Simulation summary

At the r2SCAN meta-GGA level, Sc5Ir4Si10 (P4/mbm, tetragonal) shows a density of 6.80 g/cm³, an energy above competing phases of -10 meV/atom, a cohesive energy of 5.91 eV/atom and a states at Fermi level of 0.37 per eV per atom.
According to r2SCAN meta-GGA, Y2PtS (Cmcm, orthorhombic) has a density of 7.64 g/cm³, an energy above competing phases of 4 meV/atom, a cohesive energy of 6.02 eV/atom and a states at Fermi level of 0.45 per eV per atom.
According to r2SCAN meta-GGA, Ti2V2C3 (C2/m, monoclinic) has a density of 5.14 g/cm³, a cohesive energy of 6.75 eV/atom and a states at Fermi level of 0.38 per eV per atom.
According to r2SCAN+rVV10, AgGePS (Pca21) has a density of 4.76 g/cm³, an energy above competing phases of 11 meV/atom and a cohesive energy of 3.63 eV/atom.
At the r2SCAN meta-GGA level, YPtIn5 (P4/mmm) shows a density of 8.72 g/cm³, an energy above competing phases of 25 meV/atom, a cohesive energy of 3.66 eV/atom and a states at Fermi level of 0.38 per eV per atom.
At the r2SCAN+rVV10 level, U2Tc (Cmmm, orthorhombic) (spin-restricted) shows a density of 17.50 g/cm³, a cohesive energy of 6.15 eV/atom and a states at Fermi level of 1.748 per eV per atom.
At the r2SCAN+U level, ordered CaLaFeSn0.875Ge0.125O6 (P1, triclinic) shows a density of 5.99 g/cm³ and an energy above competing phases of 36 meV/atom.
At the r2SCAN meta-GGA level, Mg2Zn (Cmcm, orthorhombic) shows a density of 3.31 g/cm³, an energy above competing phases of 48 meV/atom, a cohesive energy of 1.67 eV/atom and a states at Fermi level of 0.30 per eV per atom.
According to r2SCAN meta-GGA, ordered Zr13.5Ti0.5Te13 (P-6m2, hexagonal) has a density of 7.39 g/cm³, an energy above competing phases of 60 meV/atom, a cohesive energy of 4.97 eV/atom and a states at Fermi level of 0.16 per eV per atom.
According to r2SCAN meta-GGA, potassium ditellurite (K2Te2O5) (P2_1/c, monoclinic) has a density of 4.26 g/cm³, an energy above competing phases of -21 meV/atom and a cohesive energy of 3.76 eV/atom.
According to r2SCAN meta-GGA, Ir8SbAs23 (Pm) has a density of 8.98 g/cm³, an energy above competing phases of 11 meV/atom and a cohesive energy of 4.40 eV/atom.
At the r2SCAN meta-GGA level, rhombohedral perovskite LAO shows a density of 6.51 g/cm³, an energy above competing phases of -70 meV/atom and a cohesive energy of 6.83 eV/atom. As measured, it has a density of 6.51 g/cm³ (pseudocubic perovskite, single crystal, 298 K).
At the r2SCAN meta-GGA level, TiNbSbO6 (Pna2_1, orthorhombic) shows a density of 5.12 g/cm³, an energy above competing phases of 58 meV/atom and a cohesive energy of 6.00 eV/atom.
According to DFT (PBEsol), FeCo3B4 (Pm, monoclinic) has a density of 7.57 g/cm³, an energy above competing phases of 14 meV/atom and a states at Fermi level of 0.47 per eV per atom.
According to r2SCAN meta-GGA, SnSi7 (P-43m) has a density of 3.01 g/cm³, an energy above competing phases of 80 meV/atom and a cohesive energy of 4.41 eV/atom.
At the r2SCAN+D4 level, Bi2OS2 (P4/nmm, tetragonal) shows a density of 7.60 g/cm³ and an energy above competing phases of -7 meV/atom.
According to r2SCAN meta-GGA, Cu2C3Se3 (P-1, triclinic) has a density of 4.97 g/cm³, an energy above competing phases of 275 meV/atom, a cohesive energy of 4.60 eV/atom and a states at Fermi level of 0.11 per eV per atom.
According to DFT (PBEsol), Sc6Mg2C (Fm-3m, cubic) has a density of 2.87 g/cm³, an energy above competing phases of -3 meV/atom and a states at Fermi level of 1.34 per eV per atom.
At the r2SCANh level, Y6GaSe5 (C2/m, monoclinic) shows a density of 5.67 g/cm³ and an energy above competing phases of -6 meV/atom.
According to r2SCAN+rVV10, Ga7Te10 (R32, rhombohedral) has a density of 5.48 g/cm³, an energy above competing phases of -2 meV/atom and a cohesive energy of 3.11 eV/atom.
At the r2SCAN meta-GGA level, Zr3SiC2 (P6_3/mmc, hexagonal) shows a density of 5.93 g/cm³, an energy above competing phases of 76 meV/atom, a cohesive energy of 7.07 eV/atom and a states at Fermi level of 0.28 per eV per atom.
At the r2SCAN meta-GGA level, benitoite-type BaSi4O9 shows a density of 3.80 g/cm³, an energy above competing phases of 9 meV/atom and a cohesive energy of 6.41 eV/atom.
According to r2SCAN meta-GGA, LaVO4 (I41/a) has a density of 5.22 g/cm³, an energy above competing phases of 18 meV/atom and a cohesive energy of 6.60 eV/atom.
According to r2SCAN meta-GGA, Hf3SnO8 (P2) has a density of 8.90 g/cm³, an energy above competing phases of 34 meV/atom and a cohesive energy of 7.04 eV/atom.